DFT results

single gas-phase pair of neutral H and Zr atoms, lowest electronic state found, relative to the separated-atom limit | scalar-relativistic r2SCAN (remark: not checked against measurements; r2SCAN's free Zr atom has a configuration that isn't the lowest in CCSD(T)) | interaction energy (1.5 Å apart) -1.815 eV
HCl attack on Ge(GeH3)3–OH (molecular model of germanium) in water with cleavage of the Ge–O bond, microsolvated by 3 additional H2O, c(preassociated etchant) = 1 mol/L, direct path without an adduct | r2SCAN-D4/SMD//B3LYP-D4 (remark: this method missed its lab check; the change with temperature is unreliable) | log10 of the Eyring rate per bond in s⁻¹ (80 °C, 1 mol/L of preassociated etchant) 7.2